DFT results

| Formula | Case | Method | Remark | E_seg^FS (substitutional site in bulk Rh → most stable site on either fracture surface, negative = bound) [eV] |
|---|---|---|---|---|
| Ag at the Σ5 symmetric tilt grain boundary on the (310) plane with [001] tilt axis in fcc Rh | one solute atom per 0.91 nm² | r2SCAN | not checked against measurements | -1.68 |